First-principles data

With r2SCAN, we obtain for a neutral Ti-on-Cu antisite in Ti2CuAl3 (R-3m) (48-atom cell) a density of states N(E) averaged over approximately EF ± 0.4 eV of 0.808 states/eV per atom. Calculations on Fe substituting for Mo in Mo2C (P-31m) (1 in 18) with PBEsol yield a substitution energy E_sub of 0.75 eV.